Calculated properties

| formula | case | functional | remark | upper-limit log10 k (k in s⁻¹) at 300 °C with 100 Pa of N2 as bath gas |
|---|---|---|---|---|
| gas-phase reaction CH3N(CH3)CHO → CH3N(CH2)CHO + H | - | a collision-limit estimate on ωB97M(2)//PBE0-D3(BJ) with Lindemann falloff | not checked against measurements | -18.9 |
| gas-phase reaction Al(Me-amd)I2 → Al(Me-amd)I + I | Me-amd: N,N'-dimethylacetamidinate | a collision-limit estimate on PBE0-D3(BJ) with Lindemann falloff | not checked against measurements | -15.1 |
| gas-phase reaction AlH2Cp → AlH2 + Cp | - | a collision-limit estimate on ωB97M-V//PBE0-D3(BJ) with Lindemann falloff | not checked against measurements | -12.9 |
| gas-phase reaction C6H6 → cyclo[CCHCHCHCHCH] + H | - | a collision-limit estimate on CCSD(T)//PBE0-D3(BJ) with Lindemann falloff | not checked against measurements | -25.2 |